We ran DFT-LDA on B-doped wurtzite GaN with B on 6.25% of cation sites (stress-free, one quasi-random Ga45B3N48 cell, single domain) (remark: not checked against measurements) and found that its C11 is 382 GPa, its C12 is 141 GPa, its C13 is 103 GPa, its C33 is 425 GPa and its C44 is 102 GPa.
When polar o-Hf0.5Zr0.5O2 with 6.25% of the cations replaced by Ge ((111) film at +2% biaxial strain, one quasi-random Hf15Zr15Ge2O64 cell, single domain, axis 1 the long one and 3 along the polarization as counted from fluorite) is calculated with GGA-PBEsol (remark: not checked against measurements), the C11 is 222 GPa, the C22 is 346 GPa, the C33 is 350 GPa, the C23 is 114 GPa, the C13 is 55 GPa and the C12 is 82 GPa.
When Y-doped polar orthorhombic Hf0.5Zr0.5O2 (Pca2₁) with Y on 6.25% of cation sites and charge-compensating vacancies on 1.56% of O sites ((001) film at +3% biaxial strain, one quasi-random Hf15Zr15Y2O63 cell, single domain, axis 1 the long one and 3 along the polarization as counted from fluorite) is calculated with r2SCAN+rVV10 (remark: not checked against measurements), the C11 is 154 GPa, the C22 is 332 GPa, the C33 is 325 GPa, the C23 is 96 GPa, the C13 is 45 GPa and the C12 is 27 GPa.
When Ca-doped polar orthorhombic Hf0.5Zr0.5O2 (Pca2₁) with Ca on 6.25% of cation sites and charge-compensating vacancies on 3.12% of O sites ((001) film at 0% biaxial strain, one quasi-random Hf15Zr15Ca2O62 cell, single domain, axis 1 the long one and 3 along the polarization as counted from fluorite) is calculated with r²SCAN (remark: not checked against measurements), the C11 is 342 GPa, the C22 is 370 GPa, the C33 is 376 GPa, the C23 is 126 GPa, the C13 is 109 GPa and the C12 is 137 GPa.